Calculations on PbSn₂Se₃ (P3̄m1) with r2SCAN meta-GGA yield a volume of 28 Å³ per atom.
Calculations on Cu₃AgZn₂Si₂Te₈ (C2) with r2SCAN meta-GGA yield a volume of 27 Å³ per atom.